* Mg2Si (Fm-3m): PBEsol modulus of rigidity (Hill average) 46.91 GPa, aggregate Young's modulus Y (VRH) 110.3 GPa, stiffness matrix element C11 119.7 GPa, stiffness matrix element C12 25.23 GPa, stiffness matrix element C44 46.69 GPa, ν_H 0.176 [experiment: shear modulus = 47.6 GPa (Voigt average from measured stiffnesses), Young's modulus = 117 GPa, C11 = 121 GPa (300 K), C12 = 22 GPa (300 K), C44 = 46.4 GPa (single crystal, 298 K, adiabatic), Poisson's ratio = 0.18]
* Cs2Cu2SSe (#38): PBEsol modulus of rigidity (Hill average) 6.59 GPa, aggregate Young's modulus Y (VRH) 17.51 GPa, ν_H 0.329, longitudinal sound velocity v_l (polycrystalline) 2.505 km s⁻¹, polycrystalline transverse sound velocity 1.266 km s⁻¹